Relaxed structures from a DFT study of gaseous Co(MeCp)(C4H6); name: (butadiene)(methylcyclopentadienyl)cobalt

They can include metastable forms and fragments. An ion may have rearranged or come apart. Learned potentials proposed many of the starting structures.

The neutral form of Co(MeCp)(C4H6) (10 C, 1 Co and 13 H atoms, singlet), relaxed in ωB97X-D3(BJ):
24
pbc="F F F"
Co 0.355 0.319 0.026
C 0.117 -1.452 1.135
C -1.134 -0.951 0.664
C -2.119 -1.695 -0.191
C -1.314 0.366 1.208
C -0.156 0.679 1.97
C 0.732 -0.444 1.924
H 0.541 -2.424 0.884
H -2.776 -2.322 0.434
H -2.753 -0.999 -0.758
H -1.605 -2.354 -0.907
H -2.176 1.011 1.041
H 0.037 1.621 2.482
H 1.711 -0.502 2.398
C -0.163 0.496 -1.899
C 1.171 0.023 -1.734
C 2.021 0.801 -0.895
C 1.445 1.965 -0.311
H -0.361 1.547 -2.129
H -0.889 -0.2 -2.33
H 1.483 -0.978 -2.049
H 2.982 0.395 -0.565
H 0.862 2.668 -0.915
H 1.989 2.43 0.517

The cation of Co(MeCp)(C4H6) (10 C, 1 Co and 13 H atoms, charge +1, doublet), relaxed in ωB97X-D3(BJ):
24
pbc="F F F"
Co 0.263 0.444 0.005
C 0.126 -1.409 1.059
C -1.172 -0.92 0.651
C -2.171 -1.672 -0.173
C -1.373 0.35 1.279
C -0.188 0.684 1.983
C 0.729 -0.431 1.863
H 0.565 -2.359 0.755
H -2.764 -2.324 0.489
H -2.866 -0.993 -0.686
H -1.678 -2.315 -0.916
H -2.263 0.972 1.174
H -0.012 1.593 2.558
H 1.729 -0.476 2.296
C -0.109 0.38 -2.012
C 1.213 0.028 -1.75
C 2.053 0.838 -0.897
C 1.579 2.002 -0.299
H -0.434 1.426 -2.08
H -0.773 -0.347 -2.485
H 1.563 -0.981 -1.987
H 2.983 0.387 -0.54
H 0.835 2.648 -0.781
H 2.165 2.473 0.493

The anion of Co(MeCp)(C4H6) (10 C, 1 Co and 13 H atoms, charge -1, doublet), relaxed in ωB97X-D3(BJ):
24
pbc="F F F"
Co 1.028 0.02 0.003
C -0.002 -1.558 1.03
C -0.412 -0.299 1.551
C -1.817 0.237 1.562
C 0.746 0.35 2.09
C 1.873 -0.509 1.891
C 1.415 -1.678 1.213
H -0.652 -2.28 0.532
H -1.813 1.336 1.646
H -2.338 -0.02 0.626
H -2.405 -0.165 2.409
H 0.753 1.323 2.584
H 2.903 -0.3 2.187
H 2.032 -2.524 0.906
C 1.426 -0.014 -1.917
C 0.604 1.14 -1.583
C -0.84 1.215 -1.773
C -1.68 0.302 -2.319
H 0.984 -0.84 -2.491
H 2.471 0.185 -2.201
H 1.1 2.118 -1.499
H -1.301 2.138 -1.387
H -2.761 0.475 -2.343
H -1.314 -0.651 -2.716
